According to r2SCAN ΔSCF on r2SCAN+rVV10 geometries, a surface Al atom (bonded to 3 O, and to C of the adsorbate; 0.3 Å above the adsorbate-free surface's top heavy atom) beside reacted CF2 (split into CF (on Al and O) and F (on Al)) on Al2O3(0001) (α phase, clean surface) (coverage 0.73 × 10¹⁴ cm⁻²) (remark: its lab check passed, but had no case like this; other products may be lower) has an Al 2p3/2 core-level shift with respect to the substrate line of 0.24 eV, an Al 2p3/2 CLS in the initial-state approximation, relative to the substrate peak of -0.07 eV and a screening component of the substrate-referenced aluminum 2p3/2 binding-energy shift of 0.31 eV.